Computed values

Crystal  System  Method  Remark  Result
α-cristobalite SiO2(101) surface with 4.9 single silanol groups per nm²  surface O atom (bonded to H, and to Ge of the adsorbate; accepting an H bond from O, donating an H bond to O; 0.6 Å above the adsorbate-free surface's top heavy atom) beside reacted GeH2 (turned into GeH3O (with OH from the slab, on Si)), coverage 0.61 per nm²  r2SCAN on r2SCAN+rVV10 geometries  other products may be lower  Bader charge on O in the ground state -1.26 e; Bader charge on O in the core-hole state, including the charge of the hole -0.81 e
bare monoclinic HfO2(-111)  surface O atom (bonded to 2 Hf, and to Si of the adsorbate; 0.1 Å above the adsorbate-free surface's top heavy atom) beside reacted SiF4 (split into F3Si (on Hf and O) and F (on Hf)), coverage 0.76 per nm²  r2SCAN on r2SCAN+rVV10 geometries  other products may be lower  Bader charge on O in the ground state -1.51 e; Bader charge on O in the core-hole state, including the charge of the hole -0.87 e
bare amorphous InGaZnO4  O atom (in OH; bonded to H, and to Ga and In of the surface) of reacted H2O (split into OH (on Ga and In) and H (on O)), coverage 0.86 per nm²  r2SCAN on r2SCAN+rVV10 geometries  one small patch, and a learned potential made the glass; other products may be lower  Bader charge on O in the ground state -1.27 e; Bader charge on O in the core-hole state, including the charge of the hole -0.79 e; Bader electron gain ΔN of the adsorbate in response to core ionization (overestimates the transferred charge) 0.36
alpha-aluminum(III) oxide  vacancy on the oxygen sublattice, charge 0, atom: O with 4 Al at 1.86 to 1.96 Å, 2.5 Å from the defect  DFT-r2SCAN  the vacancy's electrons may be shared out unevenly  ground-state Bader charge of O -1.70 e; change in O Bader charge relative to the perfect crystal -0.03 e